When an O atom (bonded to 1 In, 1 Ga and 1 Zn; 3.52 Å from the defect) at interstitial H (charge -1; as a hydroxyl; nearest metals Zn at 2.6 Å, Zn at 2.7 Å, In at 2.7 Å, In at 2.9 Å and Zn at 3.4 Å) in glassy InGaZnO4 is calculated with r²SCAN (remark: such values missed their lab check; a learned potential made the glass; it may ionize in a larger cell; metals trap two of the electrons, and in HSE06 such forms are almost never as stable as charge +1), the oxygen-17 quadrupolar coupling C_Q is 4.67 MHz and the ηQ is 0.70.